Calculated properties

Ru₆In₅Sn in Cmmm, no. 65 (biaxially strained by +1% in the (001) plane) was studied in DFT (r2SCAN), where its maximum first-shell bond length around tin equals 2.760 angstrom and its ε_zz (z normal to the (001) plane) equals -0.997 %. Within DFT (PBEsol), C3Si2 in Imma is found to have an atomic volume of 9.6 Å3/atom.